DFT results

Within r2SCAN, the interface between crystalline AlRu and a-HfO2, with 4.5 O/nm² at the interface (remark: a learned potential made the glass) is found to have a metal work function after separation from the dielectric of 4.955 eV and a work of adhesion Wad for rigid separation of 2.903 J/m^2.
Within r2SCAN, the interface between crystalline MoPt and a-Al2O3, with 2 O/nm² at the interface (remark: a learned potential made the glass) is found to have a metal work function after separation from the dielectric of 5.103 eV and a work of adhesion Wad for rigid separation of 2.122 J/m^2.
the interface between crystalline ZrAlC2 and a-HfSiO4, with 2 O/nm² at the interface was studied in r2SCAN (remark: a learned potential made the glass), where its metal work function after separation from the dielectric equals 4.032 eV and its work of adhesion Wad for rigid separation equals 2.036 J/m^2.
Within r2SCAN, the interface between Co3Zr and a-ZrO2 (remark: a learned potential made the glass) is found to have a metal work function after separation from the dielectric of 3.739 eV and a work of adhesion Wad for rigid separation of 3.151 J/m^2.
the interface between largely disordered Ca3W and a-ZrO2, with 7 O/nm² at the interface was studied in r2SCAN (remark: a learned potential made the glass), where its metal work function after separation from the dielectric equals 3.033 eV.
Within r2SCAN, the interface between crystalline Ru3Zr and a-Al2O3, with 7 O/nm² at the interface (remark: a learned potential made the glass) is found to have a metal work function after separation from the dielectric of 4.167 eV and a work of adhesion Wad for rigid separation of 2.987 J/m^2.
the interface between crystalline Ti3Pt and a-ZrO2, with 4.5 O/nm² at the interface was studied in r2SCAN (remark: a learned potential made the glass), where its metal work function after separation from the dielectric equals 4.303 eV and its work of adhesion Wad for rigid separation equals 4.360 J/m^2.
Nb3Si on amorphous HfSiO4 was studied in r2SCAN (remark: a learned potential made the glass), where its metal work function after separation from the dielectric equals 3.705 eV and its work of adhesion Wad for rigid separation equals 1.598 J/m^2.
the interface between NbTl and a-Al2O3 was studied in r2SCAN (remark: a learned potential made the glass), where its metal work function after separation from the dielectric equals 3.759 eV and its work of adhesion Wad for rigid separation equals 0.475 J/m^2.
the interface between crystalline CrW and a-Al2O3 was studied in r2SCAN (remark: a learned potential made the glass), where its metal work function after separation from the dielectric equals 4.863 eV and its work of adhesion Wad for rigid separation equals 2.434 J/m^2.
Within r2SCAN, the interface between largely disordered BaZr and a-HfO2, with 4.5 O/nm² at the interface (remark: a learned potential made the glass) is found to have a metal work function after separation from the dielectric of 2.697 eV.
the interface between crystalline Hf and a-HfSiO4, with 2 O/nm² at the interface was studied in r2SCAN (remark: a learned potential made the glass), where its metal work function after separation from the dielectric equals 4.022 eV and its work of adhesion Wad for rigid separation equals 2.727 J/m^2.
crystalline NbTi on amorphous Al2O3 with 2 O/nm² between them was studied in r2SCAN (remark: a learned potential made the glass), where its metal work function after separation from the dielectric equals 4.299 eV and its work of adhesion Wad for rigid separation equals 3.028 J/m^2.
the interface between Al3Ru and a-Al2O3 was studied in r2SCAN (remark: a learned potential made the glass), where its metal work function after separation from the dielectric equals 4.096 eV and its work of adhesion Wad for rigid separation equals 1.427 J/m^2.
the interface between La and a-HfO2 was studied in r2SCAN (remark: a learned potential made the glass), where its metal work function after separation from the dielectric equals 2.749 eV.
crystalline NbTaN2 on amorphous Al2O3 with 7 O/nm² between them was studied in r2SCAN (remark: a learned potential made the glass), where its metal work function after separation from the dielectric equals 6.341 eV.